First-principles data

rev-vdW-DF2//r2SCAN+rVV10 run on NH₂/NH₃-terminated AlN(0001), with NH₂ on 3/4 and NH₃ on 1/4 of the topmost Al atoms, reaction N-H* + Hf(NO3)4 → N-Hf(NO3)3* + HNO3, cell footprint 1.00 nm² (remark: not checked against measurements; the polar slab has an unscreened field) finished: overall energy change of reaction from isolated reactants to isolated products = -0.12 eV